DFT results

r2SCAN run on tetragonal MnO4Pt (space group No. 109), (301) slab (remark: may be polar) finished: surface energy = 1.67 J/m2
r2SCAN+rVV10 run on tetragonal GeHg2Te4 (space group No. 82), (001) slab finished: surface energy = 0.33 J/m2
r2SCAN+rVV10 run on cubic Bi3Sr4 (space group No. 220), (310) slab finished: surface energy = 0.64 J/m2
r2SCAN run on Hf5Ge3B (space group P63/mcm), (21-30) surface finished: surface energy = 1.93 J/m2
r2SCAN+rVV10 run on PdPt2Te3 (space group P63/mmc), (20-23) surface (remark: perhaps lowered by a distortion) finished: surface energy = 0.65 J/m2
r2SCAN+rVV10 run on monoclinic KMoO4Tl (space group No. 12), (001) slab finished: surface energy = 0.32 J/m2
r2SCAN run on rhombohedral Li2Mg2SiTe (space group No. 166), (01-18) slab finished: surface energy = 0.61 J/m2
r2SCAN+rVV10 run on RbAgCdTe2 (space group Cccm), (111) surface finished: surface energy = 0.40 J/m2
r2SCAN run on tetragonal Al4CuSc (space group No. 139), (001) slab finished: surface energy = 1.57 J/m2
r2SCAN run on trigonal AlGa2LaN4 (space group No. 152), (11-22) slab finished: surface energy = 1.70 J/m2
r2SCAN run on tetragonal AuMgZn (space group No. 129), (111) slab finished: surface energy = 0.77 J/m2
r2SCAN run on rutile-type CuF2 (space group No. 136), (100) slab finished: surface energy = 0.30 J/m2
r2SCAN run on monoclinic AlSr2 (space group No. 12), (401) slab finished: surface energy = 0.42 J/m2
r2SCAN run on trigonal Al2Hf3Mo (space group No. 164), (0001) slab finished: surface energy = 2.27 J/m2
r2SCAN run on ZnGa2ZrN4 (space group I-42m), (101) surface finished: surface energy = 2.01 J/m2
r2SCAN run on tetragonal GaS4ScZn (space group No. 82), (100) slab finished: surface energy = 0.52 J/m2
r2SCAN run on cubic Be3O13Si3Zn4 (space group No. 218), (111) slab (remark: may be polar) finished: surface energy = 1.31 J/m2
r2SCAN+rVV10 run on NbRhGe (space group Pnma), (012) surface finished: surface energy = 2.53 J/m2
r2SCAN run on monoclinic ReZr8 (space group No. 12), (11-3) slab finished: surface energy = 1.67 J/m2
r2SCAN run on tetragonal B2BeP4Si (space group No. 82), (102) slab finished: surface energy = 1.47 J/m2
r2SCAN run on NaCl-type AsGa, (311) slab finished: surface energy = 0.19 J/m2; vs experiment: AsGa (F-43m): surface energy = 0.73 J/m² (single crystal, (110) face, indentation bend fracture)
r2SCAN run on α-Hg2MoO4 (space group No. 15), (22-1) slab finished: surface energy = 0.26 J/m2
PBEsol run on hexagonal Cu2Fe6Ho3Sn4 (space group No. 186), (10-10) slab finished: surface energy = 1.45 J/m2
r2SCAN run on orthorhombic Ag2Ca2La2S3Se3 (space group No. 31), (123) slab finished: surface energy = 0.67 J/m2